Compound, Space group, Method, Volume-specific absorption cross-section σ_abs/V of a small sphere in H₂O (400–700 nm) [μm²/μm³], Volume-specific absorption cross-section σ_abs/V of a small sphere in H₂O (700–1350 nm) [μm²/μm³]
Cu5GaPd6, Cmmm, r2SCAN, 20, 4.6
Ta4Cr3, P6/mmm, r2SCAN, 9.2, 3.1